{"compound": "otherwise clean A-face InP(111) in the 2×2 reconstruction", "system": "reaction C2H5* + H* → C2H6(g) (recombinative desorption) at two bonded surface atoms (In-C2H5 and P-H), A = 1.80 nm² per surface cell", "method": "transition-state theory on ωB97M-V//r2SCAN+rVV10", "remark": "r2SCAN+rVV10 missed its lab check on barriers; a higher saddle may lie on the way", "log₁₀ of the first-order rate constant for barrier crossing at 400 °C, in s⁻¹": -0.7, "log₁₀ of the first-order rate constant for barrier crossing at 550 °C, in s⁻¹": 1.8, "log₁₀ of the first-order rate constant for barrier crossing at 700 °C, in s⁻¹": 3.6}
{"compound": "amorphous SiO2 surface bearing 1.4 free OH groups per square nanometer", "system": "etch step (*O)3Si(OH) + HF(g) + H2O(g) → (*O)2SiF(OH) + *OH + H2O(g) (HF breaking the Si-O back bond, with H2O as the proton's relay), Si site with initial Si-O bond lengths of 1.62, 1.63, 1.65 and 1.66 Å, cleavage of the 1.66 Å bond, 1.45 nm² surface cell", "method": "transition-state theory on rev-vdW-DF2//r2SCAN+rVV10", "remark": "r2SCAN+rVV10 missed its lab check on barriers; one patch of a glass that a learned potential made; one site of one small amorphous model; the surface is metastable, as it has a lower form", "log10 of the rate constant in s⁻¹ for reaction from the adsorbed state at 25 °C": 2.0, "log10 of the rate constant in s⁻¹ for reaction from the adsorbed state at 250 °C": 6.2, "log10 of the rate constant in s⁻¹ for reaction from the adsorbed state at 600 °C": 8.4}
{"compound": "(10-14)-oriented MgCl2 surface", "system": "ligand transfer Cl* + Hacnac → acnac* + HCl (acnac = 4-iminopent-2-en-2-olate), which hands acnac to a top Mg atom (originally bonded to 5 Cl), surface area of 1.56 nm² per cell", "method": "transition-state theory on rev-vdW-DF2//r2SCAN+rVV10", "remark": "r2SCAN+rVV10 missed its lab check on barriers; the products lie above the transition state", "log10 of the rate constant (s⁻¹) from the adsorbed state at 150 °C": -5.2, "log10 of the rate constant (s⁻¹) from the adsorbed state at 250 °C": -1.6, "log10 of the rate constant (s⁻¹) from the adsorbed state at 350 °C": 0.9}
{"compound": "hydroxylated rutile SnO2(110) with 4.7 terminal OH and 4.7 bridging OH per nm²", "system": "reaction O-GaCl2* + H2O → O-GaCl(OH)* + HCl (co-reactant's ligand exchange; following O-H* + GaCl3 → O-GaCl2* + HCl; the grafted Ga is bonded to one O and one OH of the surface), A = 1.29 nm² per surface cell", "method": "transition-state theory on r2SCAN+rVV10", "remark": "this method missed its lab check on barriers; sensitive to the slab's thickness; the products lie above the transition state", "log10 of the rate constant in s⁻¹ from the adsorbed state at 300 °C": 5.7, "log10 of the rate constant in s⁻¹ from the adsorbed state at 400 °C": 6.8}
{"compound": "mixed-dimer GaP(001)-(2×4) surface, otherwise clean", "system": "reaction C2H5* + H* → C2H6(g) (recombinative desorption) at the two atoms of one dimer (Ga-C2H5 and P-H), in-plane supercell area of 2.36 nm²", "method": "transition-state theory on rev-vdW-DF2//r2SCAN+rVV10", "remark": "r2SCAN+rVV10 missed its lab check on barriers; a higher saddle may lie on the way; the surface rearranged as it relaxed", "base-10 logarithm of the rate constant in s⁻¹ for crossing the activation barrier at 400 °C": 2.0, "base-10 logarithm of the rate constant in s⁻¹ for crossing the activation barrier at 550 °C": 4.0, "base-10 logarithm of the rate constant in s⁻¹ for crossing the activation barrier at 700 °C": 5.4}
{"compound": "Ta(110) + 0.8 F nm⁻² (terrace)", "system": "etch step *TaF2 + *F → TaF3(g) (the Ta is an adatom, and takes F from the terrace), surface area of 1.23 nm² per cell", "method": "transition-state theory on RPBE//r2SCAN+rVV10", "remark": "not checked against measurements; the products lie above the transition state", "log10 of the barrier-crossing rate constant in s⁻¹ at 25 °C": -1.6, "log10 of the barrier-crossing rate constant in s⁻¹ at 250 °C": 4.7, "log10 of the barrier-crossing rate constant in s⁻¹ at 600 °C": 8.0}
{"compound": "hydroxylated bixbyite In2O3(111), OH_br density = 3.4 nm⁻² (br = bridging)", "system": "reaction O-H* + MgCp2 → O-Mg(C5H5)* + CpH (first ligand exchange), A = 1.78 nm² per surface cell", "method": "transition-state theory on r2SCAN+rVV10", "remark": "this method missed its lab check on barriers; a higher saddle may lie on the way; a lower path may exist", "log10 of the rate constant in s⁻¹ from the adsorbed state at 100 °C": -5.2, "log10 of the rate constant in s⁻¹ from the adsorbed state at 200 °C": -1.4, "log10 of the rate constant in s⁻¹ from the adsorbed state at 300 °C": 1.1, "log10 of the rate constant in s⁻¹ from the adsorbed state at 400 °C": 2.8}
{"compound": "(2×1) Si(001) at zero adsorbate coverage", "system": "reaction GeH3C4H9(g) → GeH2C4H9* + H* (dissociative adsorption) at neighbouring atoms of two dimers in one row (bare Si and bare Si), in-plane supercell area of 2.36 nm²", "method": "transition-state theory on rev-vdW-DF2//r2SCAN+rVV10", "remark": "r2SCAN+rVV10 missed its lab check on barriers; a state with two lone dangling bonds may have a lower, spin-polarized form", "log10 of the rate constant (s⁻¹) for reaction from the adsorbed state at 400 °C": 10.2, "log10 of the rate constant (s⁻¹) for reaction from the adsorbed state at 600 °C": 10.7, "log10 of the rate constant (s⁻¹) for reaction from the adsorbed state at 800 °C": 11.0, "log10 of the rate constant (s⁻¹) for reaction from the adsorbed state at 1000 °C": 11.3}
{"compound": "otherwise H-covered diamond(110)", "system": "reaction B(CH3)3(g) → B(CH3)2* + CH3* (dissociative adsorption) at two bonded surface atoms (bare C and bare C), 1.07 nm² cell", "method": "transition-state theory on HSE06-D3(BJ)//r2SCAN+rVV10", "remark": "r2SCAN+rVV10 missed its lab check on barriers; a higher saddle may lie on the way", "log10 of the rate constant in s⁻¹ from the adsorbed state at 700 °C": 5.9, "log10 of the rate constant in s⁻¹ from the adsorbed state at 900 °C": 7.0, "log10 of the rate constant in s⁻¹ from the adsorbed state at 1100 °C": 7.8}
{"compound": "bare GaN(10-10) surface", "system": "reaction AsH3(g) → AsH2* + H* (dissociative adsorption; AsH2 goes to the Ga atom and H to the N atom) at two top atoms that face each other across a trough (bare Ga and bare N), A = 1.32 nm² per surface cell", "method": "transition-state theory on r2SCAN+rVV10", "remark": "this method missed its lab check on barriers", "log10 of the rate constant in s⁻¹ from the adsorbed state at 700 °C": 11.9, "log10 of the rate constant in s⁻¹ from the adsorbed state at 900 °C": 12.1, "log10 of the rate constant in s⁻¹ from the adsorbed state at 1100 °C": 12.2}
{"compound": "otherwise clean GaAs(110)", "system": "reaction H* + H* → H2(g) (recombinative desorption) at two bonded surface atoms (Ga-H and Bi-H), 1.35 nm² cell", "method": "transition-state theory on ωB97M-V//r2SCAN+rVV10", "remark": "r2SCAN+rVV10 missed its lab check on barriers", "log₁₀ of the first-order rate constant for barrier crossing at 400 °C, in s⁻¹": 6.0, "log₁₀ of the first-order rate constant for barrier crossing at 550 °C, in s⁻¹": 7.3, "log₁₀ of the first-order rate constant for barrier crossing at 700 °C, in s⁻¹": 8.1}
{"compound": "otherwise clean Ge(001)-2×1", "system": "reaction Ga(CH3)2* → GaCH3* + CH3* (decomposition of an adsorbed fragment; the group's CH3 moves to a surface Ge atom that is three or more bonds from its site, and its Ga atom bonds to a surface Ge atom that is bonded to its site) at neighbouring atoms of two dimers in one row (Ge-Ga(CH3)2 and Ge-CH3), 2.56 nm² cell", "method": "transition-state theory on r2SCAN+rVV10", "remark": "this method missed its lab check on barriers; a lower path may exist; the surface rearranged as it relaxed", "log₁₀ of the first-order rate constant for barrier crossing at 300 °C, in s⁻¹": 6.2, "log₁₀ of the first-order rate constant for barrier crossing at 400 °C, in s⁻¹": 7.0, "log₁₀ of the first-order rate constant for barrier crossing at 500 °C, in s⁻¹": 7.6}
{"compound": "amorphous InGaZnO4 with a surface OH density of 6.9 nm⁻²", "system": "reaction O-H* + Si2H6 → O-SiH3* + SiH4 (first ligand exchange), in-plane supercell area of 1.16 nm²", "method": "transition-state theory on HSE06-D3(BJ)//r2SCAN+rVV10", "remark": "r2SCAN+rVV10 missed its lab check on barriers; one patch of a glass that a learned potential made", "log10 of the rate constant (s⁻¹) for reaction from the adsorbed state at 300 °C": 3.3, "log10 of the rate constant (s⁻¹) for reaction from the adsorbed state at 400 °C": 4.6}
{"compound": "Si0.5Ge0.5(100)-(2×1), with one Cl on each dimer atom", "system": "etch step (*Ge)(*Si)GeCl2 + Cl(g) → (*Ge)GeCl3 + *Si• (Cl• breaking the Ge-Si back bond, from the Ge side; once the site has reacted with 1 Cl2), at a site where one Ge atom starts bonded to Cl at 2.18, Cl at 2.27, Si at 2.44, Ge at 2.53 Å, 1.22 nm² cell", "method": "transition-state theory on RPBE//r2SCAN+rVV10", "remark": "r2SCAN+rVV10 missed its lab check on barriers; includes the strain of a crowded layer; one random arrangement of the alloy; semilocal DFT tends to lower or remove radicals' barriers; the path was followed in a higher electronic state; the saddle may be that of another motion", "log10 of the rate constant (s⁻¹) from the adsorbed state at 25 °C": 2.4, "log10 of the rate constant (s⁻¹) from the adsorbed state at 250 °C": 6.7}
{"compound": "clean (111) surface of Ir", "system": "reaction NH2* → NH* + H* (ligand's decomposition on a metal; following NH3 → NH2* + H), A = 1.02 nm² per surface cell", "method": "transition-state theory on rev-vdW-DF2//r2SCAN+rVV10", "remark": "not checked against measurements", "log₁₀ of the first-order rate constant for barrier crossing at 100 °C, in s⁻¹": 0.6, "log₁₀ of the first-order rate constant for barrier crossing at 200 °C, in s⁻¹": 3.3, "log₁₀ of the first-order rate constant for barrier crossing at 300 °C, in s⁻¹": 5.0, "log₁₀ of the first-order rate constant for barrier crossing at 400 °C, in s⁻¹": 6.3}
{"compound": "TiN(100) surface without adsorbates", "system": "reaction ZnEt* → Zn* + Et* (further dissociation; following ZnEt2 → ZnEt* + Et*; the grafted Zn is bonded to one N of the surface), A = 1.16 nm² per surface cell", "method": "transition-state theory on r2SCAN+rVV10", "remark": "not checked against measurements", "log10 kIS→TS (k in s⁻¹, IS = start of the path) at 100 °C": 11.3, "log10 kIS→TS (k in s⁻¹, IS = start of the path) at 200 °C": 11.5, "log10 kIS→TS (k in s⁻¹, IS = start of the path) at 300 °C": 11.7, "log10 kIS→TS (k in s⁻¹, IS = start of the path) at 400 °C": 11.8}